Computed values

| formula | case | method | remark | lower bound on the transition state's imaginary frequency [cm-1] |
|---|---|---|---|---|
| SiO2(101) surface in the α-cristobalite phase with a silanol number of 4.9 OH/nm² (single silanols) | etch step (*O)3Zr(OH) + HF(g) → (*O)3ZrF + H2O(g) (HF replacing OH; Zr in place of the reacting Si atom), 1.63 nm² cell | r2SCAN+rVV10 | the saddle covers only a later part of the step; so low a frequency is only rough | 82 |